At the B2GP-PLYP-D3(BJ)//ωB97X-D3(BJ) level, the gas-phase dissociation MgEt(NH2) → MgEt + NH2 (remark: not checked against measurements) shows a 0 K bond dissociation energy of 3.52 eV.
At the B2GP-PLYP-D3(BJ)//ωB97X-D3(BJ) level, the gas-phase dissociation RhCp(PH3) → RhCp + PH3 (remark: not checked against measurements; a ground state's spin is unsure) shows a 0 K bond dissociation energy of 1.69 eV.